Compound & Method & Result \\
\hline
AlP0.375Sb0.625/Al0.6875Ga0.3125P0.25Sb0.75 interface, pseudomorphic on InP(001) & HSE06 with spin–orbit coupling & CBO (Al0.6875Ga0.3125P0.25Sb0.75 relative to AlP0.375Sb0.625) 0.202 eV; VBO (AlP0.375Sb0.625 relative to Al0.6875Ga0.3125P0.25Sb0.75) -0.313 eV; theoretical E_g(AlP0.375Sb0.625) 1.38 eV; theoretical E_g(Al0.6875Ga0.3125P0.25Sb0.75) 1.27 eV \\
InSe(0001) [P6_3/mmc]/SiS2(100) [Ibam] & r2SCAN+rVV10 & work of separation per unit area 0.127 J/m^2; shortest interfacial contact distance 3.65 Å; interface dipole 0.0840 eV \\